First-principles data

Sr3Mn2NiO9 (space group P-3m1) / vdW-DF2 (remark: doubtful: it includes the strain energy of another functional's geometry) / energy of mixing from SrNiO3 and SrMnO3 in the Pm-3m structure -3.525 meV/atom